1. C8H10BaN2O7 (C2/c, monoclinic): r2SCAN+rVV10 energy above hull (E_hull) 149 meV atom⁻¹, cohesive energy Ec 4.99 eV/atom, density ρ 2.40 g/cc